Compound & Space group & System & Method & Result \\
\hline
Cu$_{12}$Ga$_{3}$Ge & P4/mmm & - & r2SCAN & calculated density 8.89 g cm⁻³; E$_{compound}$ − E$_{competing}$ phases 20 meV atom⁻¹; energy of cohesion 3.76 eV atom⁻¹; N(E$_{F}$) 0.29 per eV per atom \\
Cu$_{8}$Nb$_{8}$O$_{23}$ & Pm & spin polarisation off & r2SCAN & calculated density 4.89 g cm⁻³; energy of cohesion 5.87 eV atom⁻¹ \\